DFT results

Calculations on RbCsMgCl4 (I4mm) with r2SCAN meta-GGA yield a conduction-band effective mass of 0.41 mₑ.

With DFT (PBEsol), we obtain for Zn₆S₂TeSe₃ (P1) (+0.75% [001] uniaxial strain) a cell volume per atom of 22 Å³ per atom.

Calculations on WTiC2 (P-6) with r2SCAN meta-GGA yield a formation energy from the elements of -0.1 eV atom⁻¹.

With HSE06 hybrid DFT, we obtain for YRhBC (P4/nmm) a theoretical band gap Eg of 0.0 eV.